First-principles data

formula & space group & functional & E$_{form}$ [eV/atom] \\
\hline
LiScUSe4 & Imma & r2SCAN+rVV10 & -1.67 \\
PbSnAt4 & P2/m & r2SCAN+rVV10 & -0.47 \\